Calculated properties

ZrO2 (Pca2₁) ((101) film at -3% biaxial strain, uniform polarization reversal with oxygen crossing the cation planes, through Pbcm) was studied in r2SCAN+rVV10, where its volume per cation site (at the transition state) equals 32.18 Å³ and its calculated band gap (at the transition state) equals 4.51 eV.
Within LAK on r2SCAN geometries, an O atom (bonded to 1 In and 3 Ga; to 1 In and 2 Ga without the defect; 3.89 Å from the defect) at an O vacancy (charge +2; the missing O was bonded to 3 Ga; nearest metals Ga at 2.1 Å, Ga at 2.3 Å, Ga at 2.7 Å, Ga at 2.7 Å and Ga at 3.8 Å) in a-InGaO (In:Ga = 1:5) (remark: such values missed their lab check; a learned potential made the glass) is found to have a quadrupole coupling C_Q of ¹⁷O of -1.69 MHz.
Within r2SCAN meta-GGA, cubic SrTiO3 (Pm-3m) with Hf/(Hf+Ti) = 6.25% (1.0×10²¹ cm⁻³) (periodic array of neutral dopants, at the undoped r2SCAN lattice, no spin-orbit coupling) (remark: not checked against measurements; forms that distort the whole host were lower) is found to have a shift of the valence band edge on doping (aligned at the host's cores) of -0.023 eV, a spectral weight kept by the valence band edge of 100 %, a share of the valence band edge on Hf of 0.0 %, a shift of the conduction band edge on doping (aligned at the host's cores) of 0.040 eV, a spectral weight kept by the conduction band edge of 86 % and a share of the conduction band edge on Hf of 0.6 %.
the aqueous cleavage of the Ge-Ge bond of Ge(OGeH3)2(GeH3)-GeH3 (a cluster model of germanium under its native oxide) by HF2⁻ (3 further explicit waters, etchant at 1 mol/L, direct path with no adduct) was studied in ωB97M-V/C-PCM//B3LYP-D4 (remark: this method missed its lab check), where its Gibbs energy of the reactant complex relative to the separated reactants (25 °C) equals 36.7 kJ/mol, its Gibbs energy of the first intermediate relative to the separated reactants (with the bond broken and a new group on the center, 25 °C) equals 113.6 kJ/mol, its Gibbs energy of the second transition state relative to the separated reactants (Ge-F forms and H transfer, 25 °C) equals 114.3 kJ/mol, its Gibbs energy of the second intermediate relative to the separated reactants (with the bond broken and a new group on the center, 25 °C) equals 107.9 kJ/mol and its Gibbs energy of the product complex relative to the separated reactants (25 °C) equals -14.2 kJ/mol.
The S_Si–In_Si center in diamond cubic silicon (charge 0, spin 1/2, about C3v symmetry, nucleus: Si with 4 Si at 2.36 Å, 4.49 Å from the atom with the most spin, mean of 3 alike) was studied in HSE06 hybrid DFT (remark: probably depends on the cell's size), where its net spin on the atom (in its Voronoi cell) equals 0.001 electrons and its net s spin on the atom (in its PAW sphere) equals 0.001 electrons.
The band of the Si-N stretch of NH2 bonded to Si (mixed with the motion of the slab's own bonds; 4 modes per cell) at the reacting site before the step N-H* + HfCl4 → N-HfCl3* + HCl on amorphous Si3N4 with 4.3 NH2 and 4.3 NH per nm² (1.2 nm² cell) was studied in DFT (PBEsol) (remark: one small patch, and a learned potential made the glass), where its mean length of the stretching bonds equals 1.741 Å.
Within r2SCAN meta-GGA, an O vacancy in amorphous In-Ti oxide (In:Ti = 5:1) (mean over sites) (remark: a learned potential made the glass; not checked against measurements; the RPA puts such levels lower in energy; single trapped electrons weren't searched, and may be lower in hybrids; leaves out sites that trap nothing, so probably too deep for the whole film; some of its traps are shallow in r2SCAN, and may ionise in a larger cell) is found to have a transition level below conduction band (+2/0) of -0.57 eV, a transition level below conduction band (+2/0, after any downhill hop at each charge) of -0.67 eV and a transition level below conduction band (+2/0, with both charges kept at one site) of -0.12 eV.
Within r2SCAN+rVV10//rev-vdW-DF2, the reaction HfCp(NH)Cl3* → HfCp(NH)Cl2* + Cl* on Hf/N-terminated HfN(100) (remark: the same calculation in rev-vdW-DF2 missed its lab check; the saddle has no imaginary mode on a rigid slab) is found to have an activation barrier from the adsorbed reactant of 0.62 eV.
The reaction AlMe* → Al* + Me* (further dissociation; following AlMe3 → AlMe2* + Me* and then AlMe2* → AlMe* + Me*; the grafted Al is bonded to four W of the surface) on clean (110) surface of W (1.13 nm² cell) was studied in r2SCAN+rVV10, where its Al-C distance at the transition state (a bond that the reaction breaks) equals 2.21 Å and its lower bound on the transition state's imaginary frequency equals 100 cm-1.
The Sn_Ga–Cd_Ga center in wurtzite gallium(III) nitride (P63mc) (charge +1, spin 1/2, about Cs symmetry, nucleus: Ga with 4 N at 1.93 to 1.95 Å, 1.95 Å from the atom with the most spin) was studied in DD-PBE0 on HSE06 geometries (remark: the isotropic part lacks core polarization), where its isotropic ⁶⁹Ga hyperfine coupling a equals -82.9 MHz and its axial ⁶⁹Ga hyperfine coupling b (A∥ = a + 2b) equals 1.70 MHz.
Within HSE06 on r2SCAN geometries, an In atom (bonded to 6 O; 3.39 Å from the defect) at an O vacancy (charge 0; the missing O was bonded to 2 In and 2 Zn; nearest metals In at 1.6 Å, In at 1.9 Å, Zn at 2.3 Å, Zn at 2.7 Å and Zn at 2.9 Å) in amorphous 5:1:6 indium-gallium-zinc oxide (remark: such values missed their lab check, which had only other elements; a learned potential made the glass) is found to have a quadrupole coupling C_Q of ¹¹⁵In of -125 MHz.
Within PBE0-D3(BJ) on r2SCAN+rVV10 geometries, the reaction Al-O + NH3 → Al-NH2 + H-O of one molecule with one Al-O bond in amorphous Al2SiO5 network (at one 1.8 Å bond picked as typical, with the attacked Al bonded to 4 O, and the leaving O to 3 Al at angles of 123° and 127° to the bond) (remark: a learned potential made the glass) is found to have a calculated gap of the cell at Γ (before the molecule comes) of 6.47 eV and a calculated gap of the cell at Γ (with the molecule beside it, before it reacts) of 6.55 eV.
Within r2SCAN+rVV10, an S vacancy with added Cl near the interface of amorphous HfO2 on monolayer WS2 (1.5 Å into the monolayer WS2 from interface 1) (remark: one site in one model; one charge is only metastable; includes a wider rearrangement of the stack; its depth differs with its charge; the same calculation in HSE06 missed its lab check) is found to have a transition level above valence band of monolayer WS2 (-2/-3) of 1.83 eV.
the reaction Ru(dmbd)(CO)3* → Ru(dmbd)(CO)2* + CO* on Ru(10-15) precovered with 5.9 CO per nm² (1.69 nm² cell, dmbd: 2,3-dimethylbutadiene) was studied in harmonic transition-state theory on r2SCAN+rVV10//rev-vdW-DF2 (remark: the same calculation in rev-vdW-DF2 missed its lab check on clean surfaces' barriers; no saddle, and the path may rise further; may be too fast, as any rise to the separated fragments isn't counted), where its log10 of the forward rate constant in s⁻¹ (200 °C) equals 8.6, its log10 of the forward rate constant in s⁻¹ (300 °C) equals 9.3 and its log10 of the forward rate constant in s⁻¹ (400 °C) equals 9.8.
Within rev-vdW-DF2//r2SCAN+rVV10, the reaction 1/2 O2(g) → O(surface) on O-covered Ir(111) at a coverage of 7.9 O atoms/nm², starting from the clean surface (0.76 nm² cell) (remark: r2SCAN+rVV10 missed its lab check) is found to have a mean reaction energy (from zero up to this coverage) of -1.71 eV and a mean reaction energy (from 5.2 per nm² up to this coverage) of -1.49 eV.
Within r2SCAN+rVV10, ferroelectric t-BaTiO3(001) (P4mm) between (001)-oriented aluminum plates with no voltage across them (16 cation planes thick, ending in TiO2 below and BaO above, fcc Al strained to fit the film, started as one domain, polarized away from the top interface) (remark: not checked against measurements; an electrode reconstructed; carriers spilled into the film in r2SCAN+rVV10, so barriers and fields reflect a pinned band edge, not the interface) is found to have an out-of-plane zero-field polarization of the structure in the film's middle of 28.7 μC/cm² and an electric displacement field in the film's middle of 29.1 μC/cm².
Within DD-PBE0 on HSE06 geometries, the In_Zn–Cu_Zn center in wurtzite zinc(II) oxide (P63mc) (charge +1, spin 1/2, about C1 symmetry) is found to have a net spin on all the Cu atoms of 0.78 electrons, a net spin on all the In atoms of 0.00 electrons, a net spin on all the O atoms of 0.21 electrons and a net spin on all the Zn atoms of 0.01 electrons.
Within rev-vdW-DF2, Mg_2 on hydroxylated α-Al2O3(0001) (15.3 bridging OH nm⁻²) (lowest form found, unreacted with the surface) (remark: the same calculation in r2SCAN+rVV10 missed its lab check; the flat form isn't level) is found to have a binding energy per atom against isolated adatoms (positive if bound) of -0.05 eV, an energy to detach one atom as an isolated adatom of -0.10 eV, an energy per atom relative to the bulk metal of 1.01 eV and a binding energy per atom against free atoms (positive if bound) of 0.36 eV.
Within detailed balance with unit sticking on r2SCAN+rVV10//rev-vdW-DF2, cyclo-CH(SiI3)CHCHCHCH/Ti5Si3(0001) (Si/Ti termination) (remark: the same calculation in rev-vdW-DF2 missed its lab check on binding energies; run without spin, with rev-vdW-DF2's change with spin added; the program warned about an electronic state; some starts fell apart, so it may be short-lived) is found to have a log10 of the desorption rate constant in s⁻¹ (200 °C) of -7.7, a log10 of the desorption rate constant in s⁻¹ (300 °C) of -3.0 and a log10 of the desorption rate constant in s⁻¹ (400 °C) of 0.3.
Within HSE06 on r2SCAN+rVV10 geometries, layered hexagonal (held flat) ZnS with Mg on 16.7% of the cation sites (stress-free, one quasi-random Zn40Mg8S48 cell) (remark: not checked against measurements) is found to have a highest filled level relative to the wurtzite phase's (aligned at the anions) of 0.23 eV and a lowest empty level relative to the wurtzite phase's (aligned at the anions) of -0.71 eV.
Within DD-RSH-CAM, the W_Si defect in hafnon (hafnium orthosilicate) (remark: a further charge may be stable) is found to have a highest stable charge of 2 e and a lowest stable charge of -4 e.
Within r2SCAN+rVV10//rev-vdW-DF2, the dissociation of adsorbed Rh(CH2CHCH2)(CO)2 into adsorbed Rh(CH2CHCH2)(CO) and CO on the Al/Rh-terminated RhAl(110) surface bearing 4.0 C2H5 per nm² (1.01 nm² cell) (remark: the same calculation in rev-vdW-DF2 missed its lab check on clean surfaces' barriers) is found to have an energy of the transition state relative to the gas-phase reactant of -2.55 eV and an energy of the transition state less that on the clean surface, both relative to the gas of 0.50 eV.
Within HSE06 on r2SCAN geometries, a Zn atom (bonded to 4 O; 3.40 Å from the defect) at interstitial H (charge -1; as a hydroxyl; nearest metals Zn at 2.4 Å, Zn at 2.4 Å, Zn at 2.7 Å, Zn at 2.7 Å and Zn at 3.0 Å) in a-InZnO (In:Zn = 1:5) (remark: such values missed their lab check; a learned potential made the glass; it may ionize in a larger cell; metals trap two of the electrons, and in HSE06 such forms are almost never as stable as charge +1; includes a lasting rearrangement of the glass) is found to have a quadrupole coupling C_Q of ⁶⁷Zn of -12.9 MHz.
An O atom (bonded to 2 In and 2 Zn at 1.94 to 2.21 Å) in a-InZnO (In:Zn = 1:1) (defect-free, quenched sample 6) was studied in HSE06 on r2SCAN geometries (remark: such values missed their lab check; a learned potential made the glass), where its quadrupole coupling C_Q of ¹⁷O equals -1.60 MHz.
A surface Ga atom (bonded to 3 As, and to C of the adsorbate; 0.1 Å below the adsorbate-free surface's top heavy atom) beside reacted GaEt3 (split into C4H10Ga (on As) and C2H5 (on Ga)) on clean GaAs(110) (coverage 0.74 per nm²) was studied in r2SCAN on r2SCAN+rVV10 geometries (remark: other products may be lower), where its Bader charge of Ga (ground state) equals 0.88 e and its Bader charge of Ga (with the core hole, counting its charge) equals 0.87 e.
The reaction Al-O + H2 → Al-H + H-O of one molecule with one Al-O bond in amorphous HfAl2O5 network (at one 1.73 Å bond picked for a low product, with the attacked Al bonded to 4 O, and the leaving O to 3 Al at angles of 116° and 125° to the bond, with the molecule beside it, before it reacts) was studied in r2SCAN+rVV10 (remark: a learned potential made the glass), where its Bader charge of the attacked Al equals 2.48 e, its Bader charge of the leaving O equals -1.66 e, its Bader charge of the molecule's attacking H equals -0.07 e and its Bader charge of the transferred H equals 0.04 e.
Cd on Sn's site in rutile SnO2 (P42/mnm) (charge 0, spin 1, about D2h symmetry, nucleus: Sn with 6 O at 2.06 Å, 7.07 Å from the atom with the most spin, mean of 2 alike) was studied in PBEsol on HSE06 geometries (remark: the isotropic part lacks core polarization), where its isotropic ¹¹⁹Sn hyperfine coupling a equals 3.57 MHz and its axial ¹¹⁹Sn hyperfine coupling b (A∥ = a + 2b) equals -1.94 MHz.
Within harmonic transition-state theory on rev-vdW-DF2, MoOBr(ads) → MoBr(ads) + O(ads) on hexagonal MoSi2(10-11) (Si termination) (remark: this method missed its lab check on barriers) is found to have a log10 of the forward rate constant in s⁻¹ (200 °C) of 8.7, a log10 of the forward rate constant in s⁻¹ (300 °C) of 9.4, a log10 of the forward rate constant in s⁻¹ (400 °C) of 10.0 and a log10 of the backward rate constant in s⁻¹ (300 °C, per site at unit coverages) of 9.7.
an O vacancy with added 2 H near the interface of Al-doped HfO2/SiO2 on Si(001) (0.5 Å into the amorphous SiO2 from interface 2, the first interface of SiO2 with HfO2) was studied in r2SCAN meta-GGA (remark: one site in one model; not checked against measurements), where its binding energy (positive if bound) relative to 2 separate atoms of interstitial H 2.4 Å into the amorphous SiO2 (Fermi level at the VBM of Si) equals 0.00 eV.
Within PW6B95-D3(BJ)//ωB97X-D3(BJ), the reactant complex of the gas-phase silylation ScCp2Cl + Si2H6 → Sc(SiH3)Cp2 + SiH3Cl (singlet) (remark: not checked against measurements) is found to have an enthalpy at 298 K relative to the separated reactants of -38.0 kJ/mol.
Within r2SCAN-D4/SMD//B3LYP-D4, the aqueous cleavage of the Si-N bond of SiF3-N(SiH3)2 (a cluster model of silicon nitride) by HF (6 further explicit waters, etchant at 1 mol/L, associative path) (remark: this method missed its lab check; ωB97M-V's Si-N barriers are far below those from measured etch rates) is found to have a Gibbs energy barrier at 25 °C (largest rise from the reactants or any minimum reached first) of 32.4 kJ/mol and a log10 of the Eyring rate per bond in s⁻¹ (25 °C, 1 mol/L of etchant) of 7.1.
As in place of one Si atom in the top plane of the Co/Si-terminated CoSi2(110) surface was studied in r2SCAN+rVV10 on rescaled rev-vdW-DF2 geometries (remark: the same calculation in rev-vdW-DF2 missed its lab check on pure metals), where its substitution energy (As taken from gaseous AsH3 minus 3/2 H2, Si returned to solid Si) equals -1.04 eV and its segregation energy (from the like site 3.8 Å deep, negative if this site is favored) equals -1.19 eV.